Formula, Symmetry, Case, Method, Density-of-states mass of the electrons in HSE06 [mₑ]
Ba2Si5N8, Pmn21, -, "HSE06 with spin-orbit coupling where it matters, at 300 K", 2.47
Pb2MgWO6, Fm-3m, -, "HSE06 with spin-orbit coupling where it matters, at 300 K", 1.68
In2TeSe2, I4_1md, carriers: electrons, "HSE06 with spin-orbit coupling where it matters, at 300 K", 0.20
LaYO2(O2), Cm, -, "HSE06 with spin-orbit coupling where it matters, at 300 K", 1.33
ilmenite ZnSnO3, -, -, "HSE06 with spin-orbit coupling where it matters, at 300 K", 0.24
thallium strontium vanadium oxide (TlSrVO4), P2_12_12_1, -, "HSE06 with spin-orbit coupling where it matters, at 300 K", 2.29
magnesium zirconium oxide (MgZrO3), R-3, -, "HSE06 with spin-orbit coupling where it matters, at 300 K", 13.04
calcium hafnium nitride (CaHfN2), R-3m, -, "HSE06 with spin-orbit coupling where it matters, at 300 K", 0.83
BaNb2O6, Pmma, -, "HSE06 with spin-orbit coupling where it matters, at 300 K", 1.98
gallium aluminum phosphide (Ga3AlP4), I-42m, carriers: electrons, "HSE06 with spin-orbit coupling where it matters, at 300 K", 1.32
gallium aluminum nitride (GaAl3N4), Cm, -, "HSE06 with spin-orbit coupling where it matters, at 300 K", 0.29
CaCu2O4, I41/a, -, "HSE06 with spin-orbit coupling where it matters, at 300 K", 2.14